rev-vdW-DF2 run on CH₃NC(CH₃)(O)NCH₂* → CH₃NC(CH₃)O* + CH₂N* on Co(0001) finished: d_TS(N-C), breaking bond = 1.80 angstrom, magnitude of the imaginary vibrational wavenumber at the saddle point, slab kept rigid = 430 cm-1, net Bader charge on the adsorbate in the activated complex = -1.25 e, ZPE(TS) − ZPE(reactant state) = -0.03 eV